r2SCAN+rVV10 predicts that a Hf atom (in Cl3Hf; bonded to 3 Cl, and to 3 O of the surface) of reacted HfCl4 (split into Cl3Hf (on O and Y) and Cl (on Y)) on C-type (bixbyite) Y₂O₃(111) without adsorbates (adsorbate coverage of 0.52 per nm²) (remark: other products may be lower) has a shortest Hf–Cl bond length of 2.37 Å, a maximum bond distance r_max(Hf–Cl) of 2.73 Å, a shortest Hf(adsorbate)–O(surface) bond length of 2.03 Å, a largest Hf(adsorbate)–O(surface) bond distance of 2.15 Å and a height above the topmost non-hydrogen atom of the adsorbate-free surface of 1.0 Å.
ωB97X-D3(BJ) predicts that the product complex of the gas-phase protolysis RuCp2 + HBr → RuCpBr + CpH (spin-zero state) has a ruthenium–carbon distance for the bond that the reaction cleaves of 2.13 Å, a MBO of the Ru–C bond that breaks in the reaction of 2.38, a hydrogen–bromine distance for the bond that the reaction cleaves of 2.56 Å, a MBO of the H–Br bond that breaks in the reaction of 0.00, a ruthenium–bromine distance for the bond that the reaction forms of 2.54 Å and a Ru-Br Mayer bond order (bond formed by the reaction) of 0.75.
DFT-r2SCAN predicts that Al_As in B3 AlAs (net magnetization 2 μB (q = 0), 1 μB (q = -1)) (remark: such values missed their lab check) has a reorganisation energy λ for q = 0, starting at the q = -1 equilibrium geometry of 0.26 eV, a SHR in charge state 0, from the geometry of charge state -1 of 13, an effective mode energy in charge state 0, one-dimensional 0/-1 configuration coordinate of 18 meV, a reorganisation energy λ for q = -1, starting at the q = 0 equilibrium geometry of 0.25 eV, a SHR in charge state -1, from the geometry of charge state 0 of 13 and an effective mode energy in charge state -1, one-dimensional 0/-1 configuration coordinate of 17 meV.
r2SCAN+rVV10//rev-vdW-DF2 gives the splitting of surface-bound HI into adsorbed hydrogen and iodine atoms on Si/Ti-terminated Ti₅Si₃(0001) (remark: the same calculation in rev-vdW-DF2 missed its lab check; run without spin, with rev-vdW-DF2's change with spin added; the program warned about an electronic state; the saddle is mainly another motion than the bond's breaking) an activation barrier relative to the adsorbed reactant of 0.05 eV and a TS energy vs. gas-phase reactant of -0.82 eV.
DD-PBE0 on HSE06 geometries predicts that Ir_In in bixbyite In₂O₃ (charge +2, spin 1, on the In site with 6 O at a mean 2.18 Å, about Ci symmetry, nucleus: Ir with 6 O at 1.90 to 2.02 Å, part of the defect and with the most spin) has a site spin magnetisation (Voronoi-cell integration) of 1.251 electrons.
RPBE//rev-vdW-DF2 gives the CHCHC* → CHC* + CH* step on a mixed Ru/Si-terminated CsCl-type RuSi(110) slab carrying 14.4 extra Si atoms per nm² (lateral cell area: 0.97 nm²) (remark: not checked against measurements; the surface itself rearranges; an adsorbed state may be short-lived; the products may have a lower form, or attract) a reaction energy at infinite separation of the adsorbed species of 0.17 eV.
optB88-vdW//rev-vdW-DF2 predicts that the H-transfer step from adsorbed CH₃NCH to the Ni(111) surface, CH₃NCH* → CH₃NC* + H* (remark: the same calculation in rev-vdW-DF2 missed its lab check) has an activation barrier relative to the adsorbed reactant of 0.78 eV.
LAK + Landauer transport predicts that Mg substituting for Al at the Σ3 (111)[1-10] symmetric tilt grain boundary in CsCl-type RuAl (3.24 solute atoms per nm²) (remark: the same calculation in r2SCAN missed its lab check on pure metals' clean boundaries; may not be converged) has a ΔγGB (specific resistance change from the clean GB) of -0.22 fΩ m², an area-specific resistance of 1.31 fΩ m², a mean electron reflectivity of 64.4 % and an areal Landauer conductance of 0.4933 ×10¹⁵ S/m².